Computed values

orthorhombic Si4 Ta4 Ti1 Zr3 (space group Amm2, #38) by optB86b-vdW (remark: doubtful: it includes the strain energy of another functional's geometry) → E_mix (ref. ZrTaSi and TiTaSi, both I4/mmm) 12.98 meV atom⁻¹
orthorhombic Si4 Ta4 Ti3 Zr1 (space group Amm2, #38) by PET-OMAD-S (machine-learned potential) (remark: doubtful: the cell and its end members may not have kept one structure) → E_mix (ref. ZrTaSi and TiTaSi, both I4/mmm) 12.04 meV atom⁻¹